## LaRh₂(110)/AlN(112̄0)
r2SCAN+rVV10 results
minimum interfacial distance: 2.14 angstrom
interfacial dipole shift: -0.41 eV

## ZrSeS/MoTe₂ van der Waals heterostructure
HSE06 with r2SCAN's spin-orbit shift results
calculated band gap of MoTe₂: 1.367 eV
calculated band gap of ZrSeS: 1.376 eV